{"formula": "BaHfSe3", "sg": "Pnma", "xc": "r2SCAN", "formation energy [eV per atom]": -1.90}
{"formula": "Ag2Mg3C9Cl8", "sg": "P-3m1", "xc": "r2SCAN+rVV10", "formation energy [eV per atom]": -1.00}